DFT results

r2SCAN meta-GGA run on TiVO4 in I-4m2 finished: maximum local spin moment = 0.857 Bohr magnetons